Calculations on an O atom (bonded to 1 In and 2 Ga; 3.11 Å from the defect) at an O vacancy holding one H (charge -1; as H on metal; the missing O was bonded to 1 In and 2 Ga; nearest metals Ga at 1.7 Å, In at 1.8 Å, Ga at 2.3 Å, Ga at 3.2 Å and Ga at 3.3 Å) in amorphous In-Ga-Zn oxide (In:Ga:Zn = 1:4:1) with r²SCAN (remark: not checked against measurements; a learned potential made the glass; metals trap two of the electrons, and in HSE06 such forms are almost never as stable as charge +1; without the cell's charged background, about 0.2 eV higher per unit of positive charge; with the core hole its sign may differ) yield an initial-state O 1s binding-energy shift (relative to its element's mean in the defect-free film) of -0.56 eV and an initial-state O 1s binding-energy shift (relative to the same atom without the defect) of -0.11 eV.

Calculations on a Ga-on-Nb substitution (Ga_Nb) in B-niobium pentoxide with r²SCAN with HSE06 band edges + a polaron self-interaction correction (remark: a charge may not be stable; such peaks were too low in GaN) yield an emission peak if radiative (electron capture at charge -1) of 1.50 eV.

Calculations on a Zn atom (neighbours O at 1.89, 1.92 and 1.92 Å; nearest metal Zn at 3.06 Å; 2.65 Å from the defect) at an O vacancy (charge +2; the missing O was bonded to 1 In and 3 Zn; nearest metals In at 2.3 Å, Zn at 2.4 Å, Zn at 2.5 Å, Zn at 2.7 Å and Zn at 3.3 Å) in amorphous oxide of In and Zn in the atomic ratio 1:2 with r²SCAN (remark: such values missed their lab check; a learned potential made the glass) yield a quadrupole coupling C_Q of ⁶⁷Zn of 55.3 MHz and a field-gradient asymmetry η of 0.04.

Calculations on the reaction Hacac → C5H7O2* + H* (by C-H scission; Hacac = acetylacetone (enol)) on bare Mo(110) surface (1.12 nm² surface unit cell) with optB88-vdW//r²SCAN+rVV10 (remark: not checked against measurements) yield a reaction energy (from the separated reactants to the adsorbed products, with the surface annealed) of -3.00 eV.

Calculations on a Pd-on-Al substitution (Pd_Al) in corundum (alumina) (N↑ − N↓ equivalent to 1 μB at q = -2 and 0 μB at q = -3) with r²SCAN (remark: this method missed its lab check) yield a transition level above valence band (-2/-3) of 5.81 eV and a transition level below conduction band (-2/-3) of 1.34 eV.

Calculations on a Ga self-interstitial (Gaᵢ) in monoclinic IGZO [P2/m, #10] (cation-ordered cell, M = 1 μB at charge +2, M = 0 μB at charge +1, metastable structure in charge state +1) with r²SCAN (remark: one charge is never the lowest (negative U); the same atoms are lower as another defect; such barriers missed their lab check, and real ones can be far lower) yield a classical capture barrier from the configuration-coordinate curves (electron capture at charge +2) of 0.10 eV and a classical capture barrier from the configuration-coordinate curves (hole capture at charge +1) of 0.32 eV.

With HSE06 ΔSCF on r²SCAN+rVV10 geometries, we obtain for a surface Cu atom (bonded to 2 O; 0.7 Å below the surface's top heavy atom; one of 12 alike) of clean Cu₂O(111) surface (remark: its lab check passed, but had no case like this; another termination may be more stable; the surface is metastable, as it has a lower form; its calibration, in a metal, may not carry over; less sure, as electrons probably drifted into a level that the hole pulls down; less sure for a transition metal in a compound) a core-level Cu 2p3/2 binding energy (from the vacuum level, calibrated to one measured line) of 937.77 eV.

With r²SCAN with half a core hole, we obtain for an O atom (neighbours Zn at 1.91 Å (which has 4 O), In at 2.15 Å (5 O), In at 2.35 Å (6 O), In at 2.43 Å (6 O); 2.79 Å from the defect) at an O vacancy (charge +2; the missing O was bonded to 2 In and 2 Zn; nearest metals Zn at 1.9 Å, In at 2.2 Å, In at 2.3 Å, Zn at 2.6 Å and Ga at 3.2 Å) in amorphous In-Ga-Zn oxide (In:Ga:Zn = 5:1:6) (1 eV broadening, energy scale calibrated to ZnO's measured peak) (remark: not checked against measurements; a learned potential made the glass) a peak cross-section of the O K-edge absorption (1st of 4 peaks) of 1.13 Mb, a peak cross-section of the O K-edge absorption (2nd of 4 peaks) of 0.82 Mb, a peak cross-section of the O K-edge absorption (3rd of 4 peaks) of 0.86 Mb and a peak cross-section of the O K-edge absorption (4th of 4 peaks) of 0.43 Mb.

With PBE0-D3(BJ), we obtain for the gas-phase reaction Te(NEtMe)2 → TeH(NEtMe) + MeN=CHMe a magnitude of the transition state's imaginary frequency of 438 cm-1, a C-H distance in the transition state (breaking bond) of 1.328 Å, a Te-N distance in the transition state (breaking bond) of 2.594 Å and a Te-H distance in the transition state (forming bond) of 1.949 Å.

With DFT-LDA, we obtain for the P21/c monoclinic phase of Hf₀.₅Zr₀.₅O₂ with Ti dopants occupying 12.5% of cation sites (epitaxial constraint: polar phase (001), biaxial strain +2%, orientation of lowest energy for this phase, 1 SQS, Hf₁₄Zr₁₄Ti₄O₆₄) (remark: not checked against measurements) a mean static permittivity (at fixed strain) of 20.2, a static permittivity normal to the film (at fixed strain, with its long axis in the film's plane and its twofold axis in the film's plane) of 23.7, a mean optical permittivity of 5.39, a lowest principal static permittivity (at fixed strain) of 16.4, a middle principal static permittivity (at fixed strain) of 20.6 and a highest principal static permittivity (at fixed strain) of 23.7.

With r²SCAN+rVV10, we obtain for a slab model of the orthorhombic Pbcn Hf₀.₅Zr₀.₅O₂ (001) surface (free-standing, 2 cation layers) (orientation given in the axes of a 5.0 × 5.7 × 5.2 Å cell, Hf planes alternating with Zr planes, both faces clean) (remark: this method missed its lab check; the film left that phase as it relaxed, and what it became depends on the search) a change from the bulk in the spacing between cation layers 1 and 2 (counted from the surface, mean of both faces) of 5.5 %.

Calculations on the reaction N-H* + RuO4 → N-RuO3(OH)* on a-Si₃N₄ with 4.3 F/nm² and 4.3 NH/nm² (surface cell area 1.16 nm², p = 10 Pa) with transition-state theory on optB88-vdW//r²SCAN+rVV10 (remark: r2SCAN+rVV10 missed its lab check on sticking probabilities; a lower path may exist; a structure isn't fully relaxed; its edge-sharing tetrahedra may be unusually reactive; one patch of a glass that a learned potential made; the product can fall back, so it assumes a further step that takes 1 s; the slab has a lower form; with estimated vibrations) yield a log10 of the net rate per site in s⁻¹, ignoring competing reactions (150 °C) of -20.7, a log10 of the net rate per site in s⁻¹, ignoring competing reactions (250 °C) of -19.3, a log10 of the net rate per site in s⁻¹, ignoring competing reactions (350 °C) of -18.3 and a log10 of the net rate per site in s⁻¹, ignoring competing reactions (450 °C) of -17.6.

Calculations on an O atom (bonded to 4 Zn; 3.91 Å from the defect) at an O vacancy holding one H (charge -1; as H on metal; the missing O was bonded to 1 In and 3 Zn; nearest metals Zn at 1.8 Å, Zn at 2.2 Å, In at 2.3 Å, Zn at 2.5 Å and Zn at 3.1 Å) in amorphous In-Zn oxide (In:Zn = 1:5) with r²SCAN (remark: such values missed their lab check; a learned potential made the glass; it may ionize in a larger cell; metals trap two of the electrons, and in HSE06 such forms are almost never as stable as charge +1) yield a quadrupole coupling C_Q of ¹⁷O of 1.16 MHz and a field-gradient asymmetry η of 0.26.

Calculations on layered hexagonal Al₀.₇₅Sc₀.₂₅N doped with 2.08 cat% Y, held flat (zero stress, one Al₃₅Sc₁₂YN₄₈ special quasirandom structure (SQS)) with DFT-LDA (remark: not checked against measurements) yield an energy relative to the wurtzite phase of 72.0 meV per formula unit.

With scalar-relativistic Hartree-Fock, we obtain for an isolated neutral Rb–Ba atom pair (CM-frame energies, classical scattering off the repulsive wall of the lowest electronic state found) (remark: not checked against measurements) a momentum-transfer cross section (at 100 eV) of 6.33 Å², a momentum-transfer cross section (at 300 eV) of 3.70 Å², a momentum-transfer cross section (at 1000 eV) of 1.91 Å² and a momentum-transfer cross section (at 3000 eV) of 1.00 Å².

Calculations on the gas-phase dissociative electron attachment e⁻ + As(NH2) → As⁻ + NH2 with r²SCAN-D4//ωB97X-D3(BJ) (remark: not checked against measurements; a ground state's spin is unsure) yield a thermochemical threshold energy at 0 K of 1.75 eV.